Calculated properties

Formula & Space group & Case & Method & Remark & Result \\
\hline
Sr$_2$SnO$_4$ & P4$_2$/ncm & phosphorus-for-oxygen substitution (site 1 of 3), 1 of 16 replaced & r2SCAN & - & net spin moment of the cell 1 μB; largest spin moment on one atom 0.503 μB \\
Cu2ZnGeS3Te & No. 8 & Mn_Cu, on 1 of 8 sublattice sites & r2SCAN+rVV10 & doubtful: the moment doesn't fit the electron count, so bands are partly filled on this k-mesh & net spin moment of the cell 4.469 μB; largest spin moment on one atom 4.176 μB \\
AgNCO & P2$_1$/m & arsenic-for-oxygen substitution, 1 of 8 replaced & r2SCAN+D3(BJ) & - & net spin moment of the cell 1 μB; largest spin moment on one atom 0.119 μB \\
YSc$_3$In$_2$N$_6$ & P2/m & carbon-for-nitrogen substitution (next to 4 In and 2 Sc), 1 of 12 replaced & vdW-DF2 & doubtful: the moment doesn't fit the electron count, so bands are partly filled on this k-mesh & net spin moment of the cell 0.761 μB; largest spin moment on one atom 0.192 μB \\
Fr3LuF6 & I4/m & neutral F vacancy (4-fold site), 30-atom cell & r2SCAN+D3(BJ) & - & net spin moment of the cell 1 μB; largest spin moment on one atom 0.039 μB \\
Sr$_2$AlNbO$_6$ & Fm$\bar{3}$m & germanium-for-aluminum substitution, 1 of 4 replaced & optB88-vdW & doubtful & net spin moment of the cell 0.331 μB; largest spin moment on one atom 0.132 μB \\
CsKNa$_2$Te$_2$ & C2/m & lead-for-sodium substitution, 1 of 8 replaced & r2SCAN & - & net spin moment of the cell 0.999 μB; largest spin moment on one atom 0.281 μB \\
BeZnTe$_2$ & P$\bar{4}$m2 & neutral vacant beryllium site, cell size N$_{atoms}$ = 32 & PBEsol+D3(BJ) & doubtful: the moment doesn't fit the electron count, so bands are partly filled on this k-mesh & net spin moment of the cell 0.862 μB; largest spin moment on one atom 0.069 μB \\
Cu2ZnSiS4 & Pmn21 & I substituting for S (site 1 of 3), 3.12% I & r2SCAN & - & net spin moment of the cell 1 μB; largest spin moment on one atom 0.258 μB \\
TaV3O10 & P-4m2 & N substituting for O (next to 1 V), 10% N & r2SCAN+D3(BJ) & - & net spin moment of the cell 1 μB; largest spin moment on one atom 0.579 μB \\
InAsO4 & Cmcm & Pb substituting for In, 1 in 8 & vdW-DF-C09 & - & net spin moment of the cell 0.921 μB; largest spin moment on one atom 0.219 μB \\
RbK2BiI6 & R3 & Ba substituting for K (site 1 of 2), 1 in 8 & r2SCAN+D4 & - & net spin moment of the cell 1 μB; largest spin moment on one atom 0.169 μB \\
NiIn2GeO6 & R3 & Al substituting for Ge, 1 in 4 & PBEsol & - & net spin moment of the cell 7 μB; largest spin moment on one atom 1.546 μB \\
LiTiP$_2$O$_7$ & P2$_1$ & neutral vacant titanium site, cell size N$_{atoms}$ = 44 & r2SCAN & - & net spin moment of the cell 0.000 μB; largest spin moment on one atom 0.000 μB \\
Sc4InAl2N7 & Cm & neutral Sc vacancy (site 4 of 4), 42-atom cell & OFR2 & doubtful & net spin moment of the cell 1.038 μB \\
YSc$_2$AlO$_6$ & R3 & tin-for-aluminum substitution, 1 of 4 replaced & AM05 & - & net spin moment of the cell 1 μB; largest spin moment on one atom 0.159 μB \\